r2SCAN predicts that N at the Σ9 (111)/(-1-15)[1-10] ATGB of fcc Cu (most stable interstitial site, one solute atom per 1.00 nm²) (remark: this method missed its lab check) has a segregation energy from an interstitial site in bulk Cu (negative if bound) of -0.51 eV. r2SCAN predicts that C at the Cu(111)/Ta-terminated rock-salt TaN(111) coincidence interface (one solute atom per 0.72 nm², matched at 13:9 surface cells, rotated by 13.9°, TaN strained by -2.3% and -2.3%) (remark: not checked against measurements; an idealized interface, with no sites tried inside the TaN; the partner has distorted) has a segregation energy from an interstitial site in bulk Cu (negative if bound) (most stable site) of -2.07 eV. RPBE predicts that B at the Cu(111)/TiN(111) coincidence interface with N-terminated TiN (one solute atom per 0.66 nm², matched at 4:3 surface cells, rotated by 30°, TiN strained by -2.4% and -2.4%) (remark: not checked against measurements; an idealized interface, with no sites tried inside the TiN) has a segregation energy from an interstitial site in bulk Cu (negative if bound) (most stable site) of -1.46 eV.